Calculated properties

Calculations on NiInO3 [Ibca, No. 73] with r²SCAN+U yield a volumetric mass density of 6.49 g/cm^3 and an energy relative to competing phases of 113 meV/atom.
Calculations on HgZn2O3 [Cc, No. 9] with r²SCAN+rVV10 yield a volumetric mass density of 8.00 g/cm^3, an energy relative to competing phases of 22 meV/atom and a cohesive energy per atom of 3.35 eV/atom.
With r2SCAN, we obtain for RbLi(NO3)2 [R-3, No. 148] a volumetric mass density of 2.72 g/cm^3, an energy relative to competing phases of 21 meV/atom and a cohesive energy per atom of 3.92 eV/atom.
In the lab, PdO2 (rutile, P42/mnm) shows a density of 7.44 g/cm³ (powder, pycnometric). With r2SCAN, we obtain for PdO2 [Pbcn] (no spin) a volumetric mass density of 7.33 g/cm^3 and a cohesive energy per atom of 3.69 eV/atom.